{"compound": "Y4AlBi5", "space_group": "I4/m", "method": "PET-OMAD-S (machine-learned potential)", "elastic constant C44 [GPa]": 14.16, "Poisson's ratio (Voigt–Reuss–Hill average)": 0.293, "longitudinal sound velocity vl (polycrystalline) [km/s]": 3.347, "transverse wave speed cT in a polycrystalline solid [km/s]": 1.811, "Debye characteristic temperature from elastic data [K]": 194.3}
{"compound": "hexagonal delafossite YCuO2", "method": "optB88-vdW", "computed minimum direct energy gap [eV]": 2.823}
{"compound": "V3NbHf2N6", "space_group": "P3m1", "method": "TM", "average DOS within approximately ±0.4 eV of the Fermi level [states/eV per atom]": 0.584}
{"compound": "Ba2HfO4", "space_group": "I4/mmm", "system": "(110) biaxial strain, ε∥ = +1%, ε⊥ = 0", "method": "WC", "computed minimum direct energy gap [eV]": 3.544}
{"compound": "SbSO", "space_group": "I4/mmm", "system": "under 2 GPa", "method": "DFT-PBEsol", "average DOS within approximately ±0.2 eV of the Fermi level [states/eV per atom]": 0.104}
{"compound": "Ag4TeO5", "space_group": "I4/m", "method": "SG4", "average DOS within approximately ±0.2 eV of the Fermi level [states/eV per atom]": 0.264}
{"compound": "alpha-arsenic", "system": "(0001) biaxial strain, ε∥ = +2.4%, ε⊥ = 0", "method": "PBEsol+D3(BJ)", "strain energy per atom [meV per atom]": 14.48, "mean in-plane normal stress in the tension-positive convention [GPa]": 4.712}
{"compound": "C10H4Cl2N2S", "space_group": "P-1", "system": "at 1.5 GPa", "method": "DFT (LDA)", "remark": "doubtful", "CBM effective mass [m₀]": 2.28}